First-principles data

[RPBE] isolated Al adatom on one pseudomorphic Al layer grown on Ru(0001) (remark: the same calculation in r2SCAN+rVV10 missed its lab check on metal adatoms; the added element's arrangement is assumed): adsorption energy relative to the free atom (negative = bound) = -2.374 eV
[r2SCAN+rVV10] a single Mo adatom on Mo(110) with Co in a quarter of its top layer (remark: this method missed its lab check on metal adatoms; the added element's arrangement is assumed): adsorption energy relative to the free atom (negative = bound) = -4.859 eV
[DFT (PBEsol)] a single Ru adatom on two layers of pseudomorphic Ni on Cu(100) (remark: the same calculation in r2SCAN+rVV10 missed its lab check on metal adatoms; the added element's arrangement is assumed): adsorption energy relative to the free atom (negative = bound) = -5.989 eV
[r2SCAN+rVV10] Al/Ta(110) (single adatom) (remark: this method missed its lab check on metal adatoms): adsorption energy relative to the free atom (negative = bound) = -4.035 eV
[DFT (PBEsol)] a single Pt adatom on Ir(111) (remark: the same calculation in r2SCAN+rVV10 missed its lab check on metal adatoms): adsorption energy relative to the free atom (negative = bound) = -5.398 eV
[RPBE] single W adatom on a pseudomorphic Nb bilayer on W(110) (remark: the same calculation in r2SCAN+rVV10 missed its lab check on metal adatoms; the added element's arrangement is assumed): adsorption energy relative to the free atom (negative = bound) = -5.039 eV
[r2SCAN+rVV10] isolated Mo adatom on Co(0001) whose top layer contains Au at a fraction of 1/4 (remark: this method missed its lab check on metal adatoms; functionals disagree on its spin; the added element's arrangement is assumed): adsorption energy relative to the free atom (negative = bound) = -3.717 eV
[rev-vdW-DF2] a single W adatom on monolayer MoS2 (remark: the same calculation in r2SCAN+rVV10 missed its lab check on metal adatoms; the adatom is metastable, as it's lower once it enters or rearranges the surface): adsorption energy relative to the free atom (negative = bound) = -2.299 eV
[r2SCAN+rVV10] isolated Rh adatom on the bare MgO(100) surface (remark: this method missed its lab check on metal adatoms): adsorption energy relative to the free atom (negative = bound) = -1.516 eV
[rev-vdW-DF2] one Pd atom adsorbed on clean p(2×2)-reconstructed Si(100) with asymmetric dimers (remark: the same calculation in r2SCAN+rVV10 missed its lab check on metal adatoms): adsorption energy relative to the free atom (negative = bound) = -3.888 eV